Calculated properties

[VO(C₆H₅O₂)₂(H₂O)₂]⁺ in aqueous solution (octahedral, singlet, ligand bound by 2 phenolic O and 1 phenolic OH, protonated at coordinated phenolic O and phenolic O; ligand, in any protonation state: catecholate) was studied in B3LYP-D4/C-PCM with 12 explicit outer waters, where its average of the V–O(Ar) bond lengths equals 1.841 Å, its mean bond length from V to the ligand's phenolic OH equals 2.301 Å, its average V–O distance to the oxo ligands equals 1.575 Å, its mean V–O(water) bond distance equals 2.026 Å, its number of H-bonds donated to outer-shell waters equals 5 and its number of solute–outer water hydrogen bonds with the solute as acceptor equals 3.